DFT results

We ran r²SCAN on WZr3Ta4 (space group P4/mmm, #123) and found that its density ρ is 12.58 g/cm^3, its nearest-neighbor distance averaged over all atoms is 2.903 angstrom, its lattice parameter along the a axis is 3.302 angstrom, its lattice parameter c is 14.31 angstrom and its average of the 8 shortest interatomic distances from the Zr site is 2.995 angstrom.
We ran r²SCAN on InLaRb2Te4 (space group P2/m, #10) and found that its density ρ is 4.969 g/cm^3, its nearest-neighbor distance averaged over all atoms is 3.251 angstrom, its lattice parameter along the a axis is 8.029 angstrom, its unit-cell parameter b is 4.547 angstrom, its lattice parameter c is 8.976 angstrom and its cell angle beta (conventional cell) is 107.5 °.
We ran HSE06 on Au2TlNaI4 (space group I222, #23) and found that its density ρ is 5.877 g/cm^3, its nearest-neighbor distance averaged over all atoms is 2.796 angstrom, its lattice parameter along the a axis is 7.916 angstrom, its unit-cell parameter b is 8.992 angstrom, its lattice parameter c is 8.962 angstrom and its average of the 8 shortest interatomic distances from the Na site is 3.680 angstrom.
When CsCl-type LaSb (space group Pm-3m, #221) is calculated with r²SCAN, the density ρ is 6.908 g/cm^3, the nearest-neighbor distance averaged over all atoms is 3.440 angstrom, the lattice parameter along the a axis is 3.972 angstrom and the average of the 8 shortest interatomic distances from the Sb site is 3.440 angstrom.